DFT results

A (101) slab of Ti₃Ru₂Pt (P4/mmm) (8.8-Å-thick slab) was studied in r2SCAN meta-GGA, where its D(E) averaged from about 0.2 eV below to about 0.2 eV above EF equals 0.660 states/eV per atom.

Within TM, CoSbO₄ (C2/c) is found to have a theoretical band gap Eg of 0.96 eV.

A (001) slab of CsAuSe₂S (C2/c) (14.1-Å-thick slab) was studied in MS0 (remark: doubtful: it includes the strain energy of another functional's geometry), where its surface energy equals 0.09 J m⁻².

MoWPt₄Si₆ (Pm) was studied in MS0, where its D(E) averaged from about 0.4 eV below to about 0.4 eV above EF equals 0.190 states/eV per atom and its mixing enthalpy with respect to Pmc21 MoPt₂Si₃ and Pmc21 WPt₂Si₃ equals -0.515 meV/atom.

Within PBEsol+D3(BJ), Ga₃AlBAs₅ (Imm2) is found to have a hole conductivity effective mass (directional harmonic mean) of 0.139 m0.

Nickel replacing cobalt (Ni_Co) (site 2 of 2) in Hf₃Zr₃Co₄Si₆ (Amm2) (1 of 12 replaced) was studied in DFT (PBEsol), where its D(E) averaged from about 0.4 eV below to about 0.4 eV above EF equals 0.740 states/eV per atom.

Within HSE06 hybrid DFT, La2GaAlSi4 (Amm2) is found to have a formation energy from the elements of -0.47 eV/atom.

Neutral beryllium on the arsenic site (Be_As) (8-fold site) in RbBe₄As₃ (P4/mmm) (64 atoms/cell) was studied in HSE06 hybrid DFT, where its theoretical largest gap near EF equals 0.693 eV and its theoretical electronic gap between occupied and empty levels equals 0.000 eV.

Cu₄ZnHgGe₂Se₆Te₂ (Amm2) was studied in PET-OMat-S (machine-learned potential), where its transverse wave speed cT in a polycrystalline solid equals 1.884 km s⁻¹ and its Debye temperature from elastic constants equals 216.0 K.

A (100) slab of Y₂GaSi₂ (Immm) (4.0-Å-thick slab) was studied in HISS, where its theoretical band gap Eg equals 0.00 eV.

The (311) surface of PtGe2 (Fm-3m) (9.0 Å film) was studied in BLYP (remark: doubtful: it includes the strain energy of another functional's geometry), where its surface energy equals 0.33 J m⁻².

Within r2SCAN meta-GGA, a neutral Eu interstitial in EuPO4 (P21/c) (24-atom cell, from the pure elements) is found to have a ΔEf of -2.31 eV.